Computed values

r2SCAN meta-GGA gives a Ga atom (bonded to 5 O; 3.18 Å from the defect) at interstitial H (charge +1; as a hydroxyl; nearest metals Ga at 2.4 Å, In at 2.6 Å, In at 2.9 Å, In at 2.9 Å and In at 3.1 Å) in amorphous In-Ga-Zn-O (In:Ga:Zn = 3:2:1) (remark: such values missed their lab check; a learned potential made the glass; includes a lasting rearrangement of the glass) a nuclear quadrupole coupling constant C_Q of ⁷¹Ga of 3.2 MHz and an EFG asymmetry parameter η of 0.63.
scalar-relativistic CCSD(T) predicts that an isolated pair of neutral He and Na atoms (lowest electronic state found, head-on collision, by centre-of-mass energy) (remark: not checked against measurements) has a minimum approach distance at an energy of 1 eV of 1.580 Å, a minimum approach distance at an energy of 3 eV of 1.289 Å, a minimum approach distance at an energy of 10 eV of 1.008 Å, a minimum approach distance at an energy of 30 eV of 0.756 Å, a minimum approach distance at an energy of 100 eV of 0.4537 Å and a minimum approach distance at an energy of 300 eV of 0.2723 Å.
r2SCAN meta-GGA predicts that O-site P in monoclinic InGaZnO4 in P2/m (Ga and Zn ordered in rows, charge +1, C1 but nearly Cs symmetry, local vibrational mode: the only one, mainly a stretch of O-P) (remark: its lab check passed, but had no case like this; the structure may be metastable in r2SCAN; may lie within the host's longitudinal optical band) has an ω_harm of 729 cm^-1 and an ω_harm (¹⁶O→¹⁸O, one O at 1.70 Å from defect P) of 717 cm^-1.
PBE0-D3(BJ)/SMD//B3LYP-D4 with no outer waters gives the aqueous conversion of [Fe(OH)3(H2O)3] (distorted octahedral, sextet) to [Fe(OH)3(H2O)2] (trigonal bipyramidal, sextet) (balanced by liquid water) (remark: not checked against measurements) a ΔG°(25 °C) of -15.7 kJ/mol.
HSE06 hybrid DFT predicts that interstitial F next to interstitial F in alpha-quartz SiO2 in P3221 (charge -1, spin 1/2, about C1 symmetry, nucleus: O with 2 Si at 1.63 to 1.75 Å, 2.25 Å from the atom with the most spin) (remark: this charge is never the stable one; HSE06, which gave the structure, may spread the hole too far) has a p-projected spin magnetization within the atom's PAW sphere of 0.305 electrons.
transition-state theory on rev-vdW-DF2//r2SCAN+rVV10 gives the reaction N-H* + WF6 → N-WF5* + HF at a full inhibitor layer of acetylacetone (enol) (bound by Hacac + NH2* → C5H7O2* + NH3; 3.4 per nm²) on amorphous Si3N4 with 4.3 NH2 and 4.3 NH per nm² (1.16 nm² cell, gas at 10 Pa) (remark: not checked against measurements; a structure isn't fully relaxed; from a constrained structure, not a true saddle; its edge-sharing tetrahedra may be unusually reactive; its electronic state is in doubt; one patch of a glass that a learned potential made; the final products' energy is unknown; the slab has a lower form; with estimated vibrations) a base-10 logarithm of the per-site net rate in s⁻¹ at 250 °C, assuming no competing reactions of -33.6, a base-10 logarithm of the per-site net rate in s⁻¹ at 400 °C, assuming no competing reactions of -25.9 and a base-10 logarithm of the per-site net rate in s⁻¹ at 550 °C, assuming no competing reactions of -21.0.
r2SCAN+rVV10 predicts that the ligand transfer O* + SO2Cl2 → O-SO2Cl* + Cl*, which hands Cl to a top Al atom (originally bonded to 3 O) on unmodified α-Al2O3(0001) surface (1.37 nm² cell) has a length of the Cl–Al bond formed in the reaction, in the product geometry of 2.11 Å and a length of the S–O bond formed in the reaction, in the product geometry of 1.50 Å.
ωB97X-D3(BJ) predicts that gaseous MnH(CO)2⁺ (sextet, cation of: dicarbonylhydridomanganese) has a zero-point energy correction of 0.517 eV, a lowest harmonic frequency of 39 cm^-1 and an ω_max (harmonic) of 2347 cm^-1.
r2SCAN meta-GGA predicts that an O atom (bonded to 1 In and 2 Ga; 2.98 Å from the defect) at an O vacancy holding one H (charge -1; as H on metal; the missing O was bonded to 1 Ga and 3 Zn; nearest metals Ga at 1.6 Å, Zn at 1.6 Å, Ga at 2.0 Å, Ga at 3.2 Å and Ga at 3.3 Å) in amorphous In-Ga-Zn-O (In:Ga:Zn = 1:3:2) (remark: not checked against measurements; a learned potential made the glass; it may ionize in a larger cell; metals trap two of the electrons, and in HSE06 such forms are almost never as stable as charge +1; without the cell's charged background, about 0.2 eV higher per unit of positive charge; with the core hole its sign may differ) has an initial-state O 1s core-level shift (CLS) from the mean O binding energy in the defect-free film of 0.12 eV and an initial-state ΔBE(O 1s) vs. the same atom without the defect of 0.11 eV.
PBE0-D3(BJ)//ωB97X-D3(BJ) predicts that gaseous FeI2 (name: iron diiodide) (remark: not checked against measurements; probably a little low, as the bonds to iodine come out too short) has a vertical electron affinity (VEA) of 2.21 eV and a vertical detachment energy of the anion of 2.25 eV.
rev-vdW-DF2 gives Mo(111) with adsorbed SiI2 a zero-point energy change on adsorption (ΔZPE) of 0.02 eV, a net Bader charge of the adsorbate of -0.63 e, a ΔWF on adsorption, 1.2 nm² per adsorbate of 0.15 eV and a highest adsorbate normal-mode frequency (harmonic approximation) of 294 cm^-1.
RPBE//rev-vdW-DF2 gives the reaction C2H5* → CH3* + CH2* on Al/Co-terminated CoAl(110) an activation barrier relative to the adsorbed reactant of 1.20 eV.
rev-vdW-DF2 on r2SCAN+rVV10 geometries gives Hf/1T-PtSe2 monolayer with one upper-face Se monovacancy (one Hf atom, no substrate) (remark: the same calculation in r2SCAN+rVV10 missed its lab check; a lower state that displaces an atom of the sheet isn't counted) a maximum binding energy over all sites, relative to the free atom (positive = bound) of 7.39 eV.
r2SCAN+rVV10 predicts that La-doped wurtzite Al0.67Sc0.33N with La on 16.7% of cation sites ((0001) film at -2% biaxial strain, one quasi-random Al24Sc16La8N48 cell) has an average Born effective charge of Al perpendicular to the c axis of 2.67 e, a mean transverse (Born) effective charge Z*_T of Al for displacement and polarization along c of 2.70 e, an average Born effective charge of Sc perpendicular to the c axis of 3.11 e, a mean transverse (Born) effective charge Z*_T of Sc for displacement and polarization along c of 3.36 e, an average Born effective charge of La perpendicular to the c axis of 3.92 e and a mean transverse (Born) effective charge Z*_T of La for displacement and polarization along c of 3.98 e.
RPBE + defect scattering theory gives an Al monovacancy in monoclinic Al8Mo3 in C2/m (the 4i Al site whose nearest neighbor is Mo at 2.55 Å, cell with β = 101°) (remark: not checked against measurements; only the initial slope, as a whole at.% may add far less; may not be converged with the cell's size) an isotropic average of the dilute-limit defect resistivity per at.% of 3980 μΩ cm per at.%.
r2SCAN+rVV10 gives the reaction [C2H5O]* + HfI4 → I* + [C2H5O]HfI3 at a full inhibitor layer of ethanol (bound by EtOH + OH* → C2H5O* + H2O; 5.9 per nm²) on OH-terminated amorphous HfO2 (6.7 OH nm⁻²) (1.19 nm² cell) (remark: not checked against measurements; from a constrained structure, not a true saddle; one patch of a glass that a learned potential made; the products lie above the transition state) a ΔE‡ relative to the separated reactants of -0.35 eV.
rev-vdW-DF2 gives Si-terminated TiSi(210) (lattice constants b < c < a) with adsorbed CH3I (remark: this method missed its lab check on binding energies) a ΔG_ads (harmonic approximation, 200 °C, 10 Pa) of 0.20 eV, a ΔG_ads (harmonic approximation, 300 °C, 10 Pa) of 0.42 eV and a ΔG_ads (harmonic approximation, 400 °C, 10 Pa) of 0.64 eV.
DFT-LDA gives antipolar Pbca-ZrO2 with 12.5% Ge on the cation sublattice and sequential dopant filling of adjacent (010) cation planes (indexed in the polar cell) (stress-free, Zr28Ge4O64 cell) (remark: not checked against measurements; the monoclinic phase is strongly distorted) an energy referenced to the monoclinic P2_1/c phase of 69.7 meV per formula unit.
HSE06 ΔSCF predicts that a Hf atom (bonded to 6 O at 2.04 to 2.24 Å and 1 Hf at 3.73 Å; 2.1 Å from the defect's centre; 6.0 Å into the amorphous HfO2 from the interface) at an O vacancy (charge 0; 4.4 Å into the amorphous HfO2 from the interface) in a stack of a-HfO2 on a-In3GaZn2O8 (remark: atoms' shifts narrowly missed their lab check; one small model of the interface; the frozen core made Hf's shifts 21% too large in test molecules) has a hafnium 4f binding energy minus its average over the interior of the amorphous HfO2 lacking the defect of -0.70 eV.
HSE06 (relaxed in HSE06) predicts that F on O's site in amorphous In-Ga-Zn oxide (In:Ga:Zn = 5:1:6) (at an O site originally bonded to Zn at 1.99 Å, In at 2.05 Å, Zn at 2.12 Å, In at 2.31 Å) (remark: a learned potential made the glass; not checked against measurements; one site in one model) has a V_O filling energy per ½F2 (charge 0 vacant, +1 occupied, ε_F at the CBM, negative if energy is released) of -4.36 eV and a V_O filling energy per ½F2 (charge +2 vacant, +1 occupied, ε_F at the CBM, negative if energy is released) of -4.90 eV.
r2SCAN-D4//ωB97X-D3(BJ) gives the gas-phase dissociation B2Cl4 → BCl2BCl + Cl (parent molecule: diboron tetrachloride) (remark: not checked against measurements) an energy required to break the bond at T = 0 K of 4.59 eV.
HSE06-D3(BJ)//r2SCAN+rVV10 predicts that the reaction Cl* + H* → HCl(g) (recombinative desorption; both atoms leave one Si atom) with both atoms from the first of two neighbouring top atoms that aren't dimerised (SiH-Cl and SiH-H) on otherwise hydrogen-covered germanium (001)-(2×1) surface with a silicon top layer (2.56 nm² cell) (remark: r2SCAN+rVV10 missed its lab check on barriers) has an activation energy barrier (E_a) of 2.74 eV and a barrier for the back reaction of the adsorbed products of 0.52 eV.
rev-vdW-DF2 with HSE06 band edges gives Mn on Si's site in 3C-SiC in F-43m (with the pure elements as reservoirs) (remark: not checked against measurements) an E_form (E_F at midgap) of 2.41 eV and a most stable charge state with the Fermi level at midgap of 1 e.
dielectric-dependent range-separated hybrid r2SCAN predicts that an adatom of Au on free-standing monolayer PdS2 (pentagonal) has a stable charge state at midgap Fermi level of 0.00 e, a maximum stable defect charge q_max of 1 e and a lower end of the range of stable charges of -1 e.